Relaxed structures from a DFT study of these cases:
- a regular Sn-Al bond with added 2 F near the interface of amorphous Al2O3 on SnO(001)
- a regular Sn-Al bond near the interface of amorphous Al2O3 on SnO(001)

They can include metastable forms and reference structures, such as a clean host or a free molecule. Learned potentials proposed many of the starting structures, and made any amorphous part.

A periodic cell (Al50F2O123Sn48, charge -2), relaxed in r2SCAN+rVV10:
223
Lattice="10.7281 0 0 0 10.7281 0 0 0 28.4067" pbc="T T T"
Sn 6.889 2.363 1.529
Sn 7.025 7.768 1.529
Sn 1.562 2.367 1.642
Sn 4.264 5.04 1.591
Sn 9.778 5.091 1.587
Sn 9.651 10.422 1.562
Sn 4.191 10.37 1.827
Sn 1.72 7.746 1.921
O 8.293 3.739 2.595
O 8.209 1.061 2.681
O 5.717 6.373 2.651
O 8.419 6.427 2.709
O 5.529 1.013 2.763
O 0.163 1.057 2.777
O 0.259 3.728 2.848
O 2.919 3.688 2.803
O 5.605 3.693 2.751
O 5.662 9.043 2.772
O 0.288 9.118 2.797
O 8.339 9.117 2.757
O 2.833 1.019 2.856
O 0.381 6.425 2.871
O 3.055 6.366 2.908
O 2.973 9.053 3.097
Sn 7.023 5.055 3.815
Sn 9.551 2.402 3.871
Sn 9.638 7.767 3.935
Sn 6.981 10.437 3.896
Sn 4.264 2.395 3.951
Sn 1.637 4.997 4.021
Sn 4.447 7.664 4.012
Sn 1.498 10.482 4.041
Sn 6.905 2.405 6.316
Sn 4.299 5.033 6.343
Sn 9.669 5.114 6.33
Sn 1.625 7.747 6.349
Sn 7.002 7.77 6.335
Sn 4.237 10.402 6.337
Sn 9.603 10.477 6.343
Sn 1.539 2.385 6.353
O 2.861 1.009 7.439
O 5.543 1.028 7.436
O 8.275 3.782 7.382
O 5.678 6.389 7.423
O 0.255 9.12 7.418
O 5.622 9.077 7.45
O 0.173 1.084 7.497
O 8.222 1.097 7.454
O 2.914 3.693 7.451
O 5.598 3.703 7.513
O 0.232 3.764 7.484
O 0.309 6.441 7.489
O 2.988 6.374 7.458
O 8.366 6.462 7.467
O 2.941 9.057 7.505
O 8.299 9.146 7.487
Sn 4.229 2.354 8.627
Sn 9.575 2.441 8.626
Sn 1.614 5.068 8.636
Sn 6.986 5.083 8.616
Sn 4.309 7.722 8.625
Sn 9.67 7.796 8.633
Sn 1.557 10.428 8.636
Sn 6.916 10.457 8.62
Sn 1.472 2.333 11.013
Sn 6.885 2.462 11.048
Sn 4.332 5.019 10.965
Sn 1.604 7.758 11.037
Sn 6.955 7.78 10.961
Sn 4.187 10.376 11.025
Sn 9.593 10.58 10.997
Sn 9.649 5.162 11.055
O 2.92 3.623 11.979
O 3.026 6.353 12.035
O 5.7 6.36 12.036
O 0.245 9.191 12.035
O 8.24 9.241 12.016
O 2.798 0.974 12.105
O 5.484 1.023 12.13
O 8.163 1.143 12.137
O 8.24 3.864 12.124
O 5.603 9.062 12.109
O 0.197 3.756 12.186
O 0.293 6.467 12.153
O 8.342 6.55 12.16
O 2.934 9.044 12.233
O 0.121 1.116 12.254
O 5.564 3.709 12.269
Sn 1.661 5.002 13.235
Sn 4.156 2.349 13.299
Sn 6.962 5.149 13.349
Sn 4.282 7.669 13.32
Sn 9.588 7.941 13.272
Sn 6.891 10.462 13.257
Sn 9.562 2.489 13.425
Sn 1.522 10.406 13.373
F 1.606 7.7 14.267
F 10.325 6.028 14.841
Al 0.831 6.927 15.578
O 0.184 3.613 15.779
O 2.066 5.853 16.331
O 3.507 8.358 16.548
Al 1.529 4.154 16.751
O 0.345 8.034 16.752
Al 9.718 3.989 17.008
O 8.638 5.299 17.057
O 2.78 3.196 17.384
Al 2.963 6.967 17.375
O 0.806 1.079 17.528
O 9.036 10.362 17.452
O 8.859 2.52 17.63
Al 9.999 8.859 17.74
Al 4.067 9.494 17.691
O 5.928 3.538 17.871
O 3.625 0.394 18.048
Al 9.901 1.105 17.973
Al 2.372 1.644 17.977
O 0.371 4.447 18.137
O 8.425 8.086 18.077
O 5.82 9.055 18.134
Al 7.512 9.803 18.296
Al 7.234 2.559 18.426
Al 8.409 6.331 18.375
O 4.316 6.483 18.501
O 6.884 0.842 18.809
O 1.898 6.728 18.834
O 6.782 6.212 19.027
Al 5.664 7.543 19.08
Al 6.004 4.615 19.207
O 3.172 8.975 19.18
O 0.071 9.056 19.349
Al 0.577 5.6 19.437
O 9.713 0.873 19.722
O 9.549 5.906 19.694
O 2.35 1.558 19.852
O 7.351 3.656 19.924
Al 3.335 5.794 19.851
Al 3.159 10.637 19.937
Al 1.645 8.255 19.967
O 7.82 9.727 20.092
O 1.996 4.664 20.346
O 4.735 4.836 20.498
Al 6.569 0.428 20.551
Al 9.666 9.738 20.57
O 4.708 0.219 20.773
O 5.799 8.03 20.81
Al 2.219 2.955 20.917
O 0.668 6.947 20.898
Al 10.123 1.679 21.175
O 3.15 6.971 21.192
O 2.017 9.633 21.177
Al 9.546 6.367 21.449
O 6.381 1.95 21.529
O 9.076 8.144 21.497
Al 7.356 8.662 21.627
O 0.707 2.707 21.729
Al 7.409 3.517 21.7
O 3.711 2.853 21.892
O 10.2 0.067 21.956
Al 4.756 1.458 22.05
O 8.989 2.775 21.98
O 7.991 5.452 22.007
Al 4.594 7.579 22.041
Al 1.609 6.08 22.172
O 6.984 10.341 22.204
Al 4.466 4.508 22.33
O 10.7 5.25 22.469
Al 2.204 9.128 22.831
O 5.11 6.138 22.857
Al 10.244 3.571 23.036
O 2.753 4.945 23.029
O 6.14 3.97 23.111
O 3.971 8.885 23.067
Al 6.855 6.003 23.238
O 6.98 7.902 23.188
O 1.612 7.502 23.342
O 4.511 0.764 23.65
Al 7.514 0.285 23.7
Al 10.629 0.259 23.661
O 1.495 10.286 23.934
O 10.62 1.98 24.057
O 7.413 1.937 24.238
O 9.068 10.363 24.231
Al 4.781 9.662 24.444
O 9.237 4.072 24.457
Al 5.984 3.019 24.773
O 4.124 3.353 24.768
Al 2.782 4.505 24.758
O 7.25 6.298 24.942
O 6.529 10.076 24.903
Al 1.57 7.117 25.049
Al 7.025 8.113 24.986
Al 3.856 1.508 25.187
O 1.194 3.987 25.338
O 5.237 8.086 25.354
Al 8.508 2.661 25.533
O 3.01 6.116 25.549
O 0.056 6.402 25.573
Al 0.606 2.227 25.697
O 3.729 10.31 25.721
O 2.214 1.523 25.773
Al 10.205 4.708 25.809
O 1.568 8.59 25.905
Al 1.805 10.413 25.875
O 0.08 0.266 26.048
O 5.415 1.704 25.991
O 7.092 3.7 26.003
Al 9.21 10.269 26.017
O 8.547 8.539 26.088
Al 7.165 5.387 26.441
Al 4.426 6.922 26.436
Al 6.443 0.401 26.504
O 8.142 0.859 26.53
O 9.965 3.005 26.576
Al 9.669 7.248 26.733
O 8.865 5.665 26.944
O 5.668 5.928 27.112
Al 3.984 9.733 27.495
O 3.542 7.975 27.571
Al 1.667 8.442 27.713
O 5.674 10.136 27.654
O 2.211 10.158 27.723
O 10.701 7.953 27.921

A periodic cell (Al50F2O123Sn48, charge -2), relaxed in r2SCAN+rVV10:
223
Lattice="10.7281 0 0 0 10.7281 0 0 0 28.4067" pbc="T T T"
Sn 6.901 2.371 1.528
Sn 7.014 7.774 1.528
Sn 1.574 2.37 1.641
Sn 4.256 5.032 1.588
Sn 9.77 5.11 1.587
Sn 9.655 10.439 1.56
Sn 4.194 10.362 1.828
Sn 1.707 7.748 1.923
O 8.296 3.758 2.599
O 5.699 6.369 2.643
O 5.542 1.007 2.748
O 8.223 1.082 2.69
O 5.608 3.688 2.745
O 8.401 6.446 2.714
O 8.332 9.137 2.744
O 0.177 1.071 2.778
O 0.265 3.742 2.828
O 2.924 3.679 2.816
O 5.657 9.037 2.783
O 0.282 9.132 2.794
O 2.846 1.012 2.855
O 0.362 6.441 2.88
O 3.036 6.356 2.901
O 2.967 9.045 3.096
Sn 7.013 5.063 3.815
Sn 9.562 2.42 3.87
Sn 9.625 7.786 3.935
Sn 6.984 10.446 3.893
Sn 4.275 2.388 3.95
Sn 1.631 4.999 4.021
Sn 4.435 7.655 4.011
Sn 1.5 10.485 4.04
Sn 1.561 2.386 6.346
Sn 6.925 2.423 6.313
Sn 4.287 5.021 6.343
Sn 9.653 5.147 6.327
Sn 1.605 7.747 6.344
Sn 6.98 7.785 6.335
Sn 4.245 10.386 6.331
Sn 9.608 10.508 6.337
O 2.888 0.992 7.434
O 5.569 1.022 7.406
O 0.242 3.785 7.441
O 8.28 3.818 7.391
O 2.956 6.352 7.449
O 5.65 6.386 7.411
O 0.245 9.141 7.405
O 0.2 1.103 7.494
O 8.25 1.137 7.465
O 2.924 3.672 7.473
O 5.604 3.697 7.508
O 0.278 6.464 7.499
O 8.337 6.498 7.475
O 2.932 9.038 7.495
O 5.609 9.071 7.472
O 8.286 9.183 7.464
Sn 4.251 2.336 8.621
Sn 9.598 2.47 8.62
Sn 1.598 5.068 8.629
Sn 6.971 5.102 8.618
Sn 4.29 7.708 8.628
Sn 9.648 7.831 8.629
Sn 1.564 10.428 8.627
Sn 6.921 10.476 8.618
Sn 1.53 2.316 10.977
Sn 4.336 4.994 10.97
Sn 9.595 5.248 11.028
Sn 1.567 7.777 11.003
Sn 6.925 7.824 11.012
Sn 9.604 10.61 10.992
Sn 6.924 2.485 11.062
Sn 4.22 10.323 11.065
O 2.941 3.58 12.014
O 0.207 3.797 12.009
O 2.958 6.298 12.016
O 0.251 9.235 11.991
O 8.168 9.362 11.953
O 2.861 0.92 12.124
O 5.561 1.001 12.106
O 5.635 6.353 12.058
O 0.236 6.524 12.125
O 0.193 1.151 12.238
O 8.252 1.255 12.209
O 8.26 3.94 12.151
O 8.281 6.633 12.205
O 5.563 9.031 12.241
O 5.586 3.689 12.263
O 2.894 8.972 12.255
Sn 1.633 5.012 13.161
Sn 4.205 2.318 13.3
Sn 9.618 2.562 13.339
Sn 6.933 10.488 13.289
Sn 6.96 5.193 13.38
Sn 4.225 7.612 13.354
Sn 9.635 7.947 13.359
Sn 1.52 10.395 13.357
F 1.212 7.348 14.489
F 9.797 6.014 14.562
Al 0.453 6.251 15.662
O 0.185 4.304 15.918
O 2.143 5.777 16.398
O 3.424 8.435 16.554
O 10.716 7.43 16.875
Al 1.602 4.202 16.983
Al 9.707 4.022 17.192
O 8.537 5.229 17.191
Al 2.905 7.011 17.34
O 0.791 1.225 17.414
O 9.081 10.264 17.44
O 2.835 3.186 17.499
O 8.881 2.475 17.599
Al 9.941 8.666 17.732
Al 4.055 9.504 17.714
Al 9.914 1.039 17.938
O 5.917 3.503 17.873
Al 2.361 1.633 18.016
O 3.604 0.396 18.083
O 5.801 9.071 18.143
O 8.316 8.067 18.163
Al 7.513 9.787 18.31
Al 7.244 2.547 18.409
O 0.374 4.293 18.356
Al 8.362 6.321 18.462
O 4.287 6.538 18.483
O 6.909 0.831 18.8
O 1.882 6.718 18.851
O 6.732 6.19 19.087
Al 5.652 7.551 19.083
Al 5.989 4.581 19.207
O 3.161 8.98 19.203
O 0.075 9.007 19.301
Al 0.565 5.614 19.51
O 9.779 0.844 19.689
O 9.537 5.914 19.74
Al 3.337 5.819 19.838
O 2.298 1.537 19.876
O 7.364 3.642 19.912
Al 1.652 8.239 19.985
Al 3.143 10.629 19.969
O 7.837 9.755 20.111
O 2.009 4.698 20.416
O 4.717 4.827 20.482
Al 9.688 9.728 20.545
Al 6.568 0.429 20.553
O 4.701 0.226 20.777
O 5.804 8.058 20.81
Al 2.213 2.962 20.925
O 0.665 6.951 20.928
Al 10.137 1.673 21.151
O 3.154 6.992 21.189
O 1.99 9.627 21.192
O 6.379 1.954 21.519
Al 9.543 6.369 21.491
O 9.081 8.148 21.499
Al 7.362 8.674 21.634
O 0.705 2.705 21.737
Al 7.413 3.512 21.696
O 10.194 0.064 21.94
O 3.71 2.848 21.888
O 8.993 2.761 21.962
O 7.993 5.44 22.021
Al 4.6 7.592 22.036
Al 4.759 1.46 22.058
Al 1.624 6.058 22.176
O 6.962 10.344 22.215
Al 4.463 4.509 22.32
O 10.703 5.24 22.481
O 5.114 6.141 22.834
Al 2.198 9.113 22.843
Al 10.241 3.556 23.036
O 2.768 4.941 23.046
O 6.13 3.964 23.108
O 3.969 8.89 23.069
Al 6.849 6 23.24
O 6.988 7.898 23.189
O 1.621 7.483 23.351
Al 10.624 0.252 23.645
Al 7.511 0.28 23.706
O 4.513 0.766 23.657
O 1.484 10.275 23.937
O 10.616 1.969 24.058
O 7.41 1.934 24.235
O 9.068 10.357 24.228
Al 4.78 9.659 24.449
O 9.234 4.061 24.455
Al 5.979 3.012 24.775
O 4.123 3.343 24.784
Al 2.784 4.495 24.772
O 7.24 6.291 24.944
O 6.528 10.069 24.909
Al 7.023 8.107 24.989
Al 1.573 7.105 25.058
Al 3.856 1.502 25.198
O 1.192 3.977 25.34
O 5.233 8.078 25.353
Al 8.504 2.654 25.535
O 3.011 6.106 25.564
O 0.056 6.394 25.575
Al 0.601 2.215 25.699
O 3.727 10.306 25.726
O 2.211 1.515 25.774
Al 10.203 4.699 25.807
O 1.57 8.582 25.908
Al 1.8 10.406 25.879
O 5.417 1.695 25.998
O 7.089 3.695 26.003
Al 9.212 10.262 26.015
O 0.078 0.261 26.06
O 8.546 8.532 26.085
Al 7.162 5.38 26.443
Al 4.425 6.918 26.444
Al 6.444 0.393 26.51
O 8.142 0.853 26.526
O 9.961 2.998 26.576
Al 9.667 7.241 26.733
O 8.862 5.659 26.94
O 5.669 5.926 27.121
Al 3.982 9.729 27.502
O 3.542 7.971 27.578
Al 1.664 8.438 27.717
O 5.674 10.126 27.657
O 2.208 10.153 27.726
O 10.695 7.954 27.919

A periodic cell (Al50F2O123Sn48, charge -1, net moment 1 μB), relaxed in r2SCAN+rVV10:
223
Lattice="10.7281 0 0 0 10.7281 0 0 0 28.4067" pbc="T T T"
Sn 6.917 2.356 1.538
Sn 7.023 7.768 1.535
Sn 4.277 5.049 1.598
Sn 9.787 5.078 1.587
Sn 9.67 10.409 1.572
Sn 1.591 2.362 1.656
Sn 4.204 10.379 1.826
Sn 1.723 7.747 1.925
O 8.316 3.724 2.629
O 8.236 1.05 2.707
O 5.719 6.38 2.679
O 8.42 6.412 2.715
O 0.192 1.045 2.79
O 5.556 1.017 2.782
O 2.943 3.695 2.828
O 5.628 3.699 2.756
O 5.667 9.048 2.792
O 0.291 9.107 2.831
O 8.344 9.103 2.775
O 2.86 1.031 2.898
O 0.281 3.717 2.862
O 0.383 6.417 2.881
O 3.057 6.371 2.932
O 2.975 9.059 3.115
Sn 7.034 5.052 3.822
Sn 9.578 2.39 3.88
Sn 9.641 7.751 3.938
Sn 6.994 10.432 3.903
Sn 4.291 2.401 3.959
Sn 1.647 4.998 4.025
Sn 4.447 7.672 4.021
Sn 1.517 10.477 4.054
Sn 6.942 2.397 6.336
Sn 9.677 5.095 6.348
Sn 7.001 7.761 6.35
Sn 1.575 2.384 6.373
Sn 4.306 5.042 6.36
Sn 1.625 7.746 6.368
Sn 4.257 10.411 6.356
Sn 9.625 10.46 6.361
O 8.302 3.762 7.435
O 2.899 1.02 7.483
O 5.581 1.032 7.464
O 0.211 1.07 7.51
O 8.26 1.08 7.484
O 0.257 3.75 7.504
O 2.941 3.702 7.491
O 5.626 3.709 7.516
O 0.303 6.428 7.508
O 2.984 6.383 7.486
O 5.674 6.393 7.461
O 8.359 6.44 7.484
O 0.261 9.108 7.465
O 2.947 9.067 7.519
O 5.628 9.08 7.474
O 8.307 9.125 7.506
Sn 4.267 2.363 8.65
Sn 6.993 5.077 8.638
Sn 4.311 7.731 8.646
Sn 6.938 10.447 8.64
Sn 9.612 2.421 8.65
Sn 1.622 5.067 8.658
Sn 9.668 7.776 8.653
Sn 1.578 10.427 8.661
Sn 1.512 2.331 11.03
Sn 4.343 5.027 10.979
Sn 1.603 7.756 11.046
Sn 6.951 7.771 10.971
Sn 4.21 10.386 11.035
Sn 9.615 10.569 11.009
Sn 6.935 2.455 11.067
Sn 9.656 5.138 11.074
O 2.954 3.631 11.994
O 3.023 6.363 12.036
O 8.241 9.223 11.999
O 2.842 0.982 12.125
O 5.527 1.031 12.124
O 8.205 1.122 12.143
O 5.695 6.364 12.056
O 0.29 6.453 12.143
O 5.604 9.066 12.112
O 0.247 9.18 12.051
O 0.167 1.104 12.243
O 0.229 3.743 12.192
O 5.599 3.713 12.249
O 8.276 3.847 12.168
O 8.338 6.531 12.155
O 2.935 9.051 12.218
Sn 4.2 2.355 13.312
Sn 1.672 5.007 13.25
Sn 4.274 7.679 13.335
Sn 9.582 7.926 13.282
Sn 6.916 10.455 13.262
Sn 6.974 5.145 13.367
Sn 1.543 10.398 13.386
Sn 9.621 2.478 13.466
F 1.602 7.702 14.242
F 10.341 6.045 14.801
Al 0.831 6.946 15.575
O 0.156 3.636 15.741
O 2.054 5.859 16.313
O 3.495 8.352 16.529
Al 1.511 4.155 16.727
O 0.32 8.069 16.712
Al 9.7 3.999 16.996
O 8.639 5.324 17.026
O 2.765 3.18 17.319
Al 2.959 6.964 17.371
O 9.014 10.371 17.434
O 0.782 1.093 17.494
O 8.84 2.53 17.607
Al 9.981 8.872 17.728
Al 4.052 9.491 17.677
O 5.918 3.549 17.855
O 3.605 0.391 18.022
Al 9.881 1.113 17.958
Al 2.353 1.642 17.951
O 0.362 4.445 18.112
O 8.411 8.094 18.065
O 5.804 9.055 18.12
Al 7.494 9.81 18.287
Al 7.216 2.561 18.416
Al 8.399 6.339 18.361
O 4.305 6.483 18.494
O 6.867 0.845 18.797
O 1.881 6.73 18.816
O 6.773 6.215 19.012
Al 5.655 7.545 19.073
Al 5.993 4.619 19.198
O 3.155 8.976 19.163
O 0.057 9.06 19.333
Al 0.567 5.595 19.423
O 9.697 0.882 19.703
O 9.538 5.901 19.676
O 2.336 1.564 19.825
Al 3.324 5.794 19.845
O 7.338 3.656 19.912
Al 3.143 10.64 19.921
Al 1.63 8.256 19.956
O 7.804 9.733 20.083
O 1.985 4.658 20.32
Al 6.554 0.431 20.542
O 4.726 4.839 20.491
Al 9.65 9.738 20.557
O 4.691 0.223 20.758
O 5.787 8.03 20.801
Al 2.205 2.954 20.903
O 0.655 6.945 20.883
Al 10.106 1.685 21.158
O 3.134 6.973 21.181
O 2.004 9.637 21.164
Al 9.531 6.365 21.434
O 6.368 1.952 21.52
O 9.062 8.143 21.479
Al 7.342 8.663 21.62
O 0.693 2.707 21.715
Al 7.395 3.52 21.69
O 10.183 0.07 21.938
O 3.696 2.853 21.881
Al 4.742 1.46 22.039
O 8.975 2.777 21.973
O 7.976 5.453 21.995
Al 4.579 7.578 22.031
Al 1.592 6.087 22.166
O 6.967 10.341 22.197
Al 4.454 4.509 22.323
O 10.687 5.251 22.458
Al 2.191 9.134 22.82
O 5.098 6.14 22.851
Al 10.231 3.572 23.026
O 2.738 4.949 23.017
O 6.129 3.971 23.105
O 3.958 8.885 23.057
Al 6.843 6.005 23.232
O 6.971 7.903 23.183
O 1.597 7.508 23.334
Al 10.615 0.264 23.638
O 4.5 0.765 23.64
Al 7.502 0.29 23.689
O 1.477 10.287 23.927
O 10.61 1.981 24.05
O 7.402 1.938 24.237
O 9.059 10.371 24.223
Al 4.773 9.665 24.426
O 9.227 4.075 24.452
Al 2.769 4.508 24.746
Al 5.973 3.022 24.766
O 4.112 3.356 24.758
O 7.239 6.301 24.939
O 6.52 10.078 24.899
Al 1.559 7.121 25.039
Al 7.019 8.116 24.98
Al 3.843 1.514 25.174
O 1.185 3.988 25.334
O 5.229 8.092 25.355
Al 8.498 2.667 25.527
O 3.001 6.12 25.54
O 0.048 6.405 25.571
Al 0.594 2.227 25.689
O 3.714 10.305 25.704
O 2.204 1.523 25.768
Al 10.199 4.709 25.801
O 1.55 8.593 25.902
Al 1.789 10.417 25.863
O 5.399 1.705 25.986
O 7.08 3.704 26.001
Al 9.199 10.277 26.005
O 0.069 0.269 26.06
O 8.545 8.544 26.09
Al 7.157 5.39 26.437
Al 4.418 6.917 26.425
Al 6.429 0.402 26.494
O 8.128 0.858 26.536
O 9.955 3.008 26.572
Al 9.666 7.25 26.732
O 8.855 5.671 26.95
O 5.662 5.934 27.12
Al 3.975 9.723 27.457
O 3.531 7.968 27.567
Al 1.661 8.441 27.701
O 5.653 10.149 27.659
O 2.213 10.154 27.724
O 10.705 7.931 27.938

A periodic cell (Al50F2O123Sn48), relaxed in HSE06+D3(BJ):
223
Lattice="10.7281 0 0 0 10.7281 0 0 0 28.4067" pbc="T T T"
Sn 7.043 1.96 1.629
Sn 4.486 4.646 1.623
Sn 9.911 4.739 1.6
Sn 7.118 7.385 1.61
Sn 9.677 10.11 1.62
Sn 1.711 2.048 1.668
Sn 1.802 7.476 1.838
Sn 4.268 10.011 1.859
O 8.502 3.364 2.647
O 8.567 6.049 2.749
O 5.618 0.596 2.84
O 0.266 0.763 2.778
O 5.88 5.96 2.768
O 3.198 6.062 2.772
O 5.689 8.637 2.807
O 8.38 8.737 2.836
O 0.323 8.825 2.802
O 2.927 0.7 2.926
O 8.29 0.701 2.892
O 5.815 3.277 2.865
O 0.446 3.444 2.896
O 3.136 3.373 2.854
O 0.536 6.142 2.856
O 3.002 8.718 3.139
Sn 9.725 2.074 3.922
Sn 7.209 4.66 3.878
Sn 9.773 7.414 3.933
Sn 4.396 2.02 3.999
Sn 1.818 4.719 3.975
Sn 4.497 7.286 4.004
Sn 7.034 10.036 3.974
Sn 1.57 10.147 4.038
Sn 7.077 1.927 6.398
Sn 1.722 2.003 6.401
Sn 4.502 4.625 6.4
Sn 9.863 4.654 6.389
Sn 7.136 7.293 6.393
Sn 1.763 7.365 6.4
Sn 4.343 10 6.405
Sn 9.701 10.009 6.397
O 5.669 0.573 7.54
O 0.31 0.658 7.485
O 3.134 3.325 7.539
O 8.5 3.273 7.474
O 3.175 6.006 7.495
O 8.538 5.959 7.541
O 5.715 8.622 7.484
O 0.342 8.703 7.522
O 2.988 0.646 7.56
O 8.346 0.591 7.591
O 0.449 3.34 7.603
O 5.816 3.256 7.595
O 5.86 5.941 7.571
O 0.493 6.027 7.557
O 8.4 8.632 7.591
O 3.037 8.689 7.628
Sn 4.403 1.945 8.687
Sn 9.765 1.955 8.65
Sn 7.186 4.6 8.671
Sn 1.821 4.673 8.668
Sn 4.455 7.308 8.657
Sn 9.81 7.325 8.672
Sn 1.661 10.042 8.672
Sn 7.021 9.965 8.678
Sn 9.859 4.417 11.019
Sn 1.948 7.325 11.031
Sn 1.753 1.936 11.112
Sn 4.571 4.571 11.131
Sn 6.982 7.255 11.101
Sn 9.707 10.097 11.051
Sn 7.065 1.842 11.174
Sn 4.328 9.986 11.194
O 0.528 5.961 12.026
O 0.305 8.707 12.122
O 0.287 0.646 12.164
O 8.524 3.139 12.205
O 3.183 3.276 12.209
O 8.608 5.789 12.176
O 3.228 5.987 12.17
O 5.697 8.592 12.249
O 5.656 0.535 12.344
O 8.331 0.46 12.341
O 2.97 0.613 12.335
O 0.473 3.285 12.318
O 8.371 8.485 12.307
O 5.842 3.213 12.358
O 5.907 5.892 12.357
O 3.012 8.652 12.413
Sn 9.863 7.224 12.82
Sn 1.871 4.619 13.359
Sn 4.389 1.934 13.496
Sn 9.809 1.917 13.462
Sn 7.223 4.528 13.471
Sn 4.426 7.26 13.513
Sn 7.02 9.899 13.476
Sn 1.633 10 13.473
F 0.554 7.174 14.323
F 9.04 6.964 14.709
O 10.523 4.558 15.71
Al 10.446 6.531 15.878
O 1.565 6.172 16.301
O 3.087 8.769 16.496
Al 1.364 4.491 16.696
O 0.126 8.181 16.73
O 2.569 3.361 16.987
O 9.037 6.032 17.064
Al 1.89 7.688 17.055
Al 9.57 4.369 17.2
O 8.884 0.008 17.374
O 0.556 1.515 17.381
O 8.653 2.948 17.64
Al 9.886 9.259 17.709
Al 3.876 9.737 17.664
O 5.822 4.006 17.757
Al 2.178 1.93 17.854
O 3.401 0.655 17.962
Al 9.692 1.484 17.951
O 5.67 9.373 18.049
O 8.331 8.513 18.07
O 0.305 4.588 18.209
Al 7.351 10.181 18.266
Al 6.985 2.953 18.453
Al 8.397 6.819 18.48
O 4.386 6.673 18.57
O 6.726 1.21 18.774
O 1.734 7.095 18.766
O 6.784 6.602 18.984
Al 5.567 7.872 19.046
Al 5.757 5.118 19.096
O 3.067 9.288 19.187
O 10.716 9.411 19.284
Al 0.512 5.882 19.457
O 9.582 1.215 19.671
O 2.219 1.925 19.724
O 9.483 6.163 19.696
Al 3.25 6.162 19.775
Al 3.03 0.255 19.88
O 7.1 4.055 19.88
Al 1.58 8.562 20.009
O 7.687 10.097 20.048
O 1.918 5.005 20.277
Al 6.435 0.759 20.536
O 4.582 5.132 20.501
Al 9.546 10.062 20.517
O 4.573 0.574 20.715
O 5.7 8.37 20.771
Al 2.108 3.285 20.856
O 0.554 7.27 20.876
Al 9.992 2.009 21.133
O 3.01 7.338 21.123
O 1.899 9.985 21.154
O 8.948 8.457 21.386
O 6.26 2.273 21.495
Al 9.44 6.674 21.451
O 0.58 3.042 21.637
Al 7.259 3.865 21.644
Al 7.238 8.99 21.595
O 10.073 0.389 21.891
O 3.568 3.149 21.859
O 8.859 3.128 21.893
Al 4.634 1.782 22.024
O 7.887 5.785 21.978
Al 4.478 7.901 21.979
Al 1.506 6.409 22.146
O 6.853 10.659 22.171
Al 4.349 4.824 22.284
O 10.602 5.567 22.428
O 5 6.47 22.797
Al 2.109 9.456 22.802
Al 10.122 3.887 22.974
O 2.646 5.267 22.972
O 3.87 9.199 23.02
O 6.018 4.297 23.07
Al 6.738 6.331 23.197
O 6.907 8.22 23.152
O 1.513 7.826 23.299
Al 10.514 0.561 23.598
O 4.404 1.063 23.611
Al 7.39 0.597 23.668
O 1.37 10.59 23.895
O 10.518 2.282 23.971
O 7.299 2.248 24.189
O 8.954 10.673 24.17
O 9.133 4.373 24.399
Al 4.682 9.965 24.399
Al 5.87 3.327 24.728
O 4.006 3.646 24.71
Al 2.67 4.799 24.693
O 7.152 6.612 24.899
Al 6.939 8.421 24.948
O 6.425 10.379 24.875
Al 1.468 7.416 24.996
Al 3.743 1.807 25.144
O 1.089 4.275 25.27
O 5.148 8.392 25.309
Al 8.397 2.972 25.472
O 2.906 6.408 25.474
O 10.69 6.692 25.517
Al 0.499 2.52 25.616
O 2.103 1.808 25.743
Al 10.107 4.999 25.748
O 3.609 10.592 25.671
Al 1.688 10.705 25.843
O 5.301 2.013 25.943
O 1.439 8.886 25.86
Al 9.096 10.577 25.949
O 10.695 0.563 26.006
O 6.988 4.005 25.951
O 8.482 8.838 26.059
Al 4.336 7.188 26.344
Al 7.075 5.69 26.39
Al 6.326 0.716 26.468
O 8.028 1.151 26.482
O 9.863 3.293 26.5
Al 9.603 7.53 26.7
O 8.78 5.955 26.904
O 5.562 6.207 27.047
Al 3.887 9.97 27.414
O 3.434 8.219 27.473
Al 1.605 8.67 27.643
O 5.527 10.481 27.628
O 2.135 10.388 27.722
O 10.674 8.142 27.92
